* dried a-SiO2 slab with a free OH coverage of 1.4 nm⁻² and strained Si exposed at the surface, surface Si atom (bonded to 4 O, and to O of the adsorbate; 1.5 Å below the adsorbate-free surface's top heavy atom) beside intact adsorbed MeCHO, coverage = 0.69/nm2: r²SCAN on r²SCAN+rVV10 geometries (remark: one small patch, and a learned potential made the glass; the surface is metastable, as it has a lower form; at best metastable, as a reacted form is lower) Bader charge of Si (ground state) 3.23 e, Bader charge of Si (with the core hole, counting its charge) 3.35 e
* beta-Si3N4 in P63/m, Se on N's site, charge +1, on the N site with 3 Si at 1.73 to 1.74 Å: r²SCAN Bader charge of Si (mean over 2 atoms 2.2 Å from the defect's centre) 2.96 e, Bader charge of Si (one atom 2.3 Å from the defect's centre) 3.01 e, Bader charge of N (mean over 2 atoms 2.7 Å from the defect's centre) -2.29 e, Bader charge of N (mean over 2 atoms 2.9 Å from the defect's centre) -2.31 e, Bader charge of N (mean over 2 atoms 3.0 Å from the defect's centre) -2.31 e, Bader charge of N (one atom 3.1 Å from the defect's centre) -2.31 e